{"formula": "unmodified HfO₂(-111) in the monoclinic phase", "case": "ordered monolayer of the phosphonic acid C12H27O3P (R-PO(OH)2 → RPO3H* + H*, R = dodecyl, H* on a surface anion), 4.58 molecules per nm², 2 per cell", "xc": "rev-vdW-DF2", "remark": "this kind of calculation missed its lab check; a proton has passed between the heads, so the equation gives their average form", "molecular layer thickness, taken as the vertical distance from the uncoated surface's top atom to the layer's top atom, H not counted [angstrom]": 14.8}
{"formula": "clean Mo(110)", "case": "ordered monolayer of the sulfonic acid C12H26O3S (R-SO3H → RSO3* + ½ H2, R = dodecyl), 3.58 molecules per nm², 1 per cell", "xc": "rev-vdW-DF2", "remark": "this kind of calculation missed its lab check", "molecular layer thickness, taken as the vertical distance from the uncoated surface's top atom to the layer's top atom, H not counted [angstrom]": 12.6}